DFT results

With r2SCAN+rVV10, we obtain for tetragonal MoO2 (100)/hexagonal BN (0001) (remark: this method failed a lab check: work of separation) a work of separation of 0.259 J/m².
With r2SCAN+rVV10, we obtain for cubic Pt (100)/tetragonal SnO (001) (remark: this method failed a lab check: work of separation) a work of separation of 2.86 J/m².
Calculations on Cu (001) deposited on Sn-terminated 211 MAX-structured Zr2SnC (0001) with r2SCAN+rVV10 yield a work of separation of 2.64 J/m², a work of adhesion (at most twice the metal's surface energy) of 2.64 J/m², a contact angle of 72.2 degrees and a spacing of 2.20 Å.
Calculations on trigonal Ni2In3 (01-11)/tetragonal Cu2CdSnTe4 (001) with r2SCAN+rVV10 (remark: this method failed a lab check: work of separation) yield a work of separation of 0.925 J/m².
Calculations on orthorhombic FeSe2 (101)/cubic BaZrO3 (100) with r2SCAN+rVV10 yield a work of separation of 0.655 J/m², a shortest distance across of 2.95 Å and an interface dipole of -0.204 eV.
Calculations on cubic NaCl (100)/cubic SrMnO3 (100) with r2SCAN+rVV10 yield a work of separation of 1.43 J/m², a shortest distance across of 2.40 Å and an interface dipole of -0.545 eV.
Calculations on rhombohedral LiPb (11-20)/cubic NaCl (100), fit 2 with r2SCAN+rVV10 (remark: this method failed a lab check: work of separation) yield a work of separation of 0.242 J/m².
With r2SCAN+rVV10, we obtain for orthorhombic Si2N2O (110)/cubic Si (110), fit 2 a work of separation of 1.72 J/m², a shortest distance across of 1.77 Å and an interface dipole of -0.181 eV.
Calculations on cubic Fe (110)/cubic Co2MnSi (110) with r2SCAN+rVV10 yield a work of separation of 5.45 J/m², a shortest distance across of 2.41 Å and a contact potential of 0.321 eV.
Calculations on Fm-3m NaCl(100) on Ibam SiS2(010), fit 3 with r2SCAN+rVV10 yield a work of separation of 0.147 J/m², a shortest distance across of 3.23 Å and an interface dipole of 0.0558 eV.
Calculations on cubic Ag (100)/tetragonal Cu2CdGeTe4 (001) with r2SCAN+rVV10 (remark: this method failed a lab check: work of separation) yield a work of separation of 1.02 J/m².
Calculations on tetragonal LaOBr (001)/cubic PbS (100) with r2SCAN+rVV10 yield a work of separation of 0.320 J/m², a shortest distance across of 3.27 Å and an interface dipole of -0.170 eV.